First-principles data

Mg3Y4Co2 in P2/m, +1.5% uniaxial strain along [100]; DFT-LDA; electronic density of states near the Fermi level (within about 0.2 eV) 0.885 states/eV per atom
Pb2GeSiP4 in I-4, on the lattice of Hg2GeSiP4; HSE06 hybrid DFT; calculated E_gap 0.00 eV